Computed values

Crystal; Symmetry; System; observed; Functional; Remark; Result
Hf2NbAg; P4/mmm; -; -; PBEsol; -; "elastic modulus C13 110.6 GPa; elastic modulus C33 137.5 GPa; elastic modulus C44 71.92 GPa; polycrystalline Poisson's ratio ν (Hill average) 0.391"
PdAuAgIn; I-4m2; Cd(Pd), dopant: Cd, 12.5%; -; r2SCAN; -; density of states N(E) averaged over approximately E_F ± 0.4 eV 0.328 states/eV per atom
LiPdH; P4/mmm; -; -; HSE06; -; density of states N(E) averaged over approximately E_F ± 0.4 eV 0.115 states/eV per atom
MnCo5Ga6; Immm; -; -; PBEsol; without LO-TO splitting; maximum zone-center phonon frequency (no LO-TO splitting) 290 cm⁻¹
CsNa2CuO2; I4/mmm; V(Cs)^{0}, supercell of 30 atoms; -; LDA; -; "total spin moment per cell 1 μ_B; maximum local spin moment 0.077 μ_B"
Zr3InC; Cmcm; Ga substituting for In, 1 in 6; -; r2SCAN; -; density of states N(E) averaged over approximately E_F ± 0.4 eV 0.596 states/eV per atom
Sn2MnTe4; C2/m; (1 0 0) slab, 13.5 Å thick; -; PBEsol+DMFT; -; "largest paramagnetic-state d-shell local moment at long times 3.763 μ_B; largest equal-time local magnetic moment of any d shell 3.883 μ_B"
VPd6Au2; C2/m; -; -; PBEsol+DMFT; -; calculated band gap E_g 0.00 eV
Ga7N3As4; R3; -; -; r2SCAN; -; volume 17.0 Å3/atom
In2GaBAs4; Pmm2; neutral As-on-In antisite, 32-atom cell, from the pure elements; -; r2SCAN; -; defect formation energy 1.86 eV
Zr2AuZn; I4/mmm; In(Zn), 1/8 substitution; -; PBEsol; -; substitutional energy -0.22 eV
Ga5AlN3As3; P31m; (10-10) slab, 10.7 Å thick; -; HSE06; doubtful: it includes the strain energy of another functional's geometry; surface energy σ -0.28 J/m^2
ordered Sn0.25Ge0.75; R-3; (11-20) slab, 15.5 Å thick; -; r2SCAN; -; surface energy σ 0.76 J/m^2
Sc3RhNi2Sn3; -; (10-10) film, about 13 Å thick (on the ordered crystal's own axes); -; PBEsol; -; work function φ 3.84 eV
Ni6In2C; Fm-3m; -; -; r2SCAN; -; density of states N(E) averaged over approximately E_F ± 0.4 eV 0.507 states/eV per atom
NaAlI4; I-4; -; -; PET-OMAD-S (machine-learned potential); doubtful: it relaxed to a cell whose proportions differ from the given one's by over 8%; lowest optical-branch frequency at the BZ center (negative for an imaginary mode) 42.73 cm⁻¹
CuCdHgAlSe4; I-4; -; -; HSE06; -; m_e* 0.11 m_0
Hf5Zn; Cmmm; Zr(Hf) (site 1 of 3), 1/30 substitution; -; r2SCAN; -; "a 4.381 angstrom; b-axis lattice constant 13.02 angstrom; c-axis lattice parameter 4.369 angstrom; average bond length at the dopant site (12 nearest neighbors) 3.079 angstrom; ΔV_atom/V_atom 0.134 %"
Au6Ag5In; -; slab model of the (001) surface, film thickness ca. 12 Å, Miller indices {110} referred to the underlying tetragonal lattice; -; HISS; doubtful; density of states N(E) averaged over approximately E_F ± 0.2 eV 0.256 states/eV per atom
Nb3Mo; Fm-3m; -; -; optB88-vdW; -; density of states N(E) averaged over approximately E_F ± 0.4 eV 1.099 states/eV per atom
Ca5Pd4Ag; P4/mmm; -; -; HSE06; -; density of states N(E) averaged over approximately E_F ± 0.2 eV 0.284 states/eV per atom
Mg2CdZn2Se5; I-4m2; -; -; HISS; -; calculated band gap E_g 2.84 eV
Sr2CN2F2; P-3m1; (10-11) slab, 9.6 Å thick; -; HSE06; -; calculated band gap E_g 4.41 eV
2H-tin disulfide; P-3m1; -; a = 3.64, c = 5.87 Å (trigonal); r²SCAN+D3(BJ); -; "a 3.658 angstrom; c-axis lattice parameter 5.942 angstrom"
VNi; P4/mmm; (110) surface, 8.8 Å film; -; LDA; doubtful: it includes the strain energy of another functional's geometry; surface energy σ 3.20 J/m^2
Fe5Ni6Si; C2/m; V(Ni)^{0} (next to 6 Fe, 4 Ni and 2 Si), 24-atom cell, μ_i = μ_i(pure element); -; r2SCAN; -; defect formation energy 1.70 eV
CrRhNi2; F222; V(Ni)^{0} (site 2 of 2), supercell of 32 atoms; -; r2SCAN; doubtful; "density of states N(E) averaged over approximately E_F ± 0.4 eV 1.141 states/eV per atom; DOS spin polarization near E_F -1.27 %; total spin moment per cell 0.936 μ_B; maximum local spin moment 2.696 μ_B"
NbRhAl2; P4/mmm; -; -; OFR2; -; "density of states N(E) averaged over approximately E_F ± 0.2 eV 0.384 states/eV per atom; ⟨v_F⟩ 4.824 10⁵ m/s"
Ta3Ru; Pm-3n; Mn(Ru), 1/8 substitution; -; r2SCAN; -; "a 5.126 angstrom; average bond length at the dopant site (12 nearest neighbors) 2.840 angstrom; ΔV_atom/V_atom -0.522 %"
Ba2Au2SnAs; P-6m2; neutral Ba vacancy, 24-atom cell, from the pure elements; -; MS0; doubtful: it includes the strain energy of another functional's geometry; defect formation energy 3.89 eV
RhNi4Al5; P4/mmm; (110) surface, 4.1 Å film; -; r2SCAN; -; surface energy σ 1.88 J/m^2
Ti2NbAl5; I4/mmm; -; -; BEEF-vdW; -; density of states N(E) averaged over approximately E_F ± 0.2 eV 0.627 states/eV per atom